## Al3MoHf4 (P4/mmm)
DFT-r2SCAN results
remark: elastically unstable
elastic stiffness constant C11: 131 GPa
elastic stiffness constant C12: 155 GPa
elastic stiffness constant C13: 106 GPa
elastic stiffness constant C33: 176 GPa
elastic stiffness constant C44: 66.4 GPa
elastic stiffness constant C66: 68.8 GPa

## Pd15TaMg4 (P4/mmm)
DFT-r2SCAN results
reflectivity at 450 nm: 57 %
reflectivity at 550 nm: 60 %
reflectivity at 633 nm: 59 %
reflectivity at 650 nm: 59 %